Simulation summary

At the r2SCAN meta-GGA level, P on Si's site with added H near the interface of Al2O3 on Si(001) (3.2 Å into the Si from interface 1, the upper (001) face of Si against Al2O3) (remark: one site in one model; the passivant doesn't stay bonded at the defect; this method missed its lab check) shows a Si–H separation at charge state 0 of 1.496 Å, an ω_e of the Si-H stretch, charge state 0 of 1994 1/cm, a fundamental Si-H stretch frequency (anharmonic), charge state 0 of 1838 1/cm, a harmonic Si-D stretch wavenumber at charge state 0 of 1435 1/cm and an anharmonic fundamental Si–²H stretch wavenumber, charge state 0 of 1355 1/cm.